Computed values

According to PET-OMat-S+D3(BJ) (machine-learned potential), indium gallium antimonide (In2GaSb3) (Cc, no. 9) (+1% equibiaxial strain in (010), other strain components zero) has an energy difference ΔE with respect to the unstrained lattice of 2.017 meV/atom and a mean in-plane stress (negative in compression) of 0.967 GPa.

According to DFT (LDA), hexagonal close-packed lanthanum (+2.4% uniaxial deformation along [11-20]) (remark: doubtful) has an energy difference ΔE with respect to the unstrained lattice of 2.638 meV/atom.

At the GFN1-xTB (tight binding) level, ordered InP0.5As0.5 (P-4m2, no. 115) (+1% equibiaxial strain in (001), other strain components zero) shows an energy difference ΔE with respect to the unstrained lattice of 2.125 meV/atom and a mean in-plane stress (negative in compression) of 1.219 GPa.

According to PET-OMAD-S (machine-learned potential), intermetallic Ta3V (P2/m, no. 10) (-1.6% equibiaxial strain in (001)) has an energy difference ΔE with respect to the unstrained lattice of 2.911 meV/atom and a mean in-plane stress (negative in compression) of -1.838 GPa.

According to DFT (PBE), As6GaIn6P (Imm2, no. 44) (+3.6% shear deformation between [010] and [001]) has an energy difference ΔE with respect to the unstrained lattice of 4.025 meV/atom and a τ of 1.272 GPa.

At the PBE+D3(BJ) level, Pt3SSe3Te2 (P3m1, no. 156) (+1.5% equibiaxial strain in (0001), other strain components zero) shows an energy difference ΔE with respect to the unstrained lattice of 6.594 meV/atom and a mean in-plane stress (negative in compression) of 3.333 GPa.

At the MACE-MPA-0 (machine-learned potential) level, BrLaS4Sc2 (P4/mmm, no. 123) (+4.5% shear deformation between [001] and [100]) shows an energy difference ΔE with respect to the unstrained lattice of 1.407 meV/atom and a τ of 0.337 GPa.

According to DFT (PBEsol), CuAu-ordered GaAs0.5Sb0.5 (+0.5% uniaxial deformation along [001]) has an energy difference ΔE with respect to the unstrained lattice of 0.135 meV/atom and a uniaxial stress σ (positive in tension) of 0.338 GPa.

At the SevenNet-0 (machine-learned potential) level, ScTaO4 (scandium tantalate) (Pc, no. 7) (-1% equibiaxial strain in (010)) shows an energy difference ΔE with respect to the unstrained lattice of 1.373 meV/atom and a mean in-plane stress (negative in compression) of -2.029 GPa.

At the DFT (PBE) level, a 2D sheet of zirconium tin selenide (ZrSnSe4) (biaxially strained in plane by -0.75%) shows an energy difference ΔE with respect to the unstrained lattice of 1.112 meV/atom and a mean in-plane 2D stress (positive = tensile) of -0.542 N/m.

At the Tersoff (force field) level, wurtzite GaN (P63mc) (+4.5% biaxial strain in the (0001) plane, other dimensions held) shows an energy difference ΔE with respect to the unstrained lattice of 64.85 meV/atom and a mean in-plane stress (negative in compression) of 18.35 GPa.

According to PET-OMAD-S (machine-learned potential), intermetallic MoRu3 (P3m1, no. 156) (+3% uniaxial deformation along [0001]) has an energy difference ΔE with respect to the unstrained lattice of 15.74 meV/atom and a uniaxial stress σ (positive in tension) of 12.20 GPa.

At the MACE-MPA-0 (machine-learned potential) level, VBC (P-6m2) (-1.2% biaxial strain in the (11-20) plane) shows an energy difference ΔE with respect to the unstrained lattice of 3.815 meV/atom and a mean in-plane stress (negative in compression) of -6.918 GPa.

At the DFT (PBE) level, ordered Mg0.5Zn0.5Te (P-4m2, no. 115) (+2% equibiaxial strain in (001)) shows an energy difference ΔE with respect to the unstrained lattice of 3.430 meV/atom and a mean in-plane stress (negative in compression) of 0.886 GPa.

According to Tersoff (force field), ordered Ge0.25Si0.75 (Cm, no. 8) (+2% uniaxial deformation along [001]) has an energy difference ΔE with respect to the unstrained lattice of 2.480 meV/atom and a uniaxial stress σ (positive in tension) of 1.755 GPa.

At the MACE-MPA-0 (machine-learned potential) level, CN3V4 (P3m1, no. 156) (-1.5% uniaxial deformation along [11-20]) (remark: doubtful: it relaxed to a cell whose proportions differ from the given one's by over 8%) shows an energy difference ΔE with respect to the unstrained lattice of 0.439 meV/atom and a uniaxial stress σ (positive in tension) of -0.910 GPa.

At the MACE-MPA-0+D3(BJ) (machine-learned potential) level, w-BN (P63mc) (+1.5% uniaxial strain along [0001]) shows an energy difference ΔE with respect to the unstrained lattice of 3.899 meV/atom and a uniaxial stress σ (positive in tension) of 14.09 GPa.

According to PBE+D3, Bi2Te3 (R-3m) (+0.5% biaxial strain in the (0001) plane) has an energy difference ΔE with respect to the unstrained lattice of 0.358 meV/atom and a mean in-plane stress (negative in compression) of 0.327 GPa.

At the PET-OMat-S (machine-learned potential) level, Pd3Cd3Sb2 (Pm) (+1% biaxial strain in the (010) plane) shows an energy difference ΔE with respect to the unstrained lattice of 0.914 meV/atom and a mean in-plane stress (negative in compression) of 0.657 GPa.

According to SevenNet-0 (machine-learned potential), PbSb2O6-type calcium metaantimonate (+2.25% uniaxial deformation along [1-100]) has an energy difference ΔE with respect to the unstrained lattice of 3.435 meV/atom and a uniaxial stress σ (positive in tension) of 3.566 GPa.

At the DFT (PBE) level, magnesium cadmium sulfide (MgCd2S3) (P63mc, no. 186) (+2% equibiaxial strain in (10-10)) shows an energy difference ΔE with respect to the unstrained lattice of 4.419 meV/atom and a mean in-plane stress (negative in compression) of 1.540 GPa.

According to GFN1-xTB (tight binding), cobalt platinum nickel silicide (CoPtNi2Si4) (P21/m, no. 11) (+1.6% equibiaxial strain in (001), other strain components zero) (remark: doubtful: it relaxed to a cell whose proportions differ from the given one's by over 8%) has an energy difference ΔE with respect to the unstrained lattice of 6.571 meV/atom and a mean in-plane stress (negative in compression) of 4.244 GPa.

At the SevenNet-l3i5 (machine-learned potential) level, LiOH (lithium hydroxide) (R3m, no. 160) (-3% uniaxial deformation along [0001]) shows an energy difference ΔE with respect to the unstrained lattice of 1.937 meV/atom and a uniaxial stress σ (positive in tension) of -2.521 GPa.

According to DFT (PBEsol), Al2K2O7Sb2 (P-3m1, no. 164) (+2.4% shear deformation between [1-100] and [0001]) has an energy difference ΔE with respect to the unstrained lattice of 0.269 meV/atom and a τ of 0.212 GPa.

According to DFT (PBE), a 2D sheet of ordered InSe0.5S0.5 (biaxially strained in plane by -1%) has an energy difference ΔE with respect to the unstrained lattice of 2.058 meV/atom and a mean in-plane 2D stress (positive = tensile) of -0.727 N/m.

According to rigid-ion Morse (force field), TiSiO4 (titanium orthosilicate) (Cmmm, no. 65) (+0.75% equibiaxial strain in (001)) has an energy difference ΔE with respect to the unstrained lattice of 1.417 meV/atom and a mean in-plane stress (negative in compression) of 3.166 GPa.

At the PET-OMat-S (machine-learned potential) level, Sc4InAlN6 (C2/m) (+2% uniaxial strain along [001], other dimensions held) shows an energy difference ΔE with respect to the unstrained lattice of 5.250 meV/atom and a uniaxial stress σ (positive in tension) of 7.372 GPa.

According to MACE-MPA-0 (machine-learned potential), ruthenium niobium oxide (RuNbO4) (Cmmm, no. 65) (+0.75% shear deformation between [100] and [010]) has an energy difference ΔE with respect to the unstrained lattice of 0.055 meV/atom and a τ of 0.208 GPa.

At the PBE+D3(BJ) level, WSnS4 (Pmma) (+1% uniaxial strain along [010], other dimensions held) shows an energy difference ΔE with respect to the unstrained lattice of 0.958 meV/atom and a uniaxial stress σ (positive in tension) of 1.401 GPa.

At the MACE-MPA-0 (machine-learned potential) level, ScInN2 (P4/mmm) (+3.38% shear strain between [100] and [001]) shows an energy difference ΔE with respect to the unstrained lattice of 5.213 meV/atom and a τ of 4.019 GPa.

According to SevenNet-0 (machine-learned potential), Ta2O5 (tantala) (Pmm2, no. 25) (+2% equibiaxial strain in (001)) (remark: doubtful) has an energy difference ΔE with respect to the unstrained lattice of 13.75 meV/atom and a mean in-plane stress (negative in compression) of 8.333 GPa.

At the PET-OMat-S (machine-learned potential) level, ordered Si0.5Ge0.5 (C2/m, no. 12) (+0.75% equibiaxial strain in (100)) shows an energy difference ΔE with respect to the unstrained lattice of 1.312 meV/atom and a mean in-plane stress (negative in compression) of 1.247 GPa.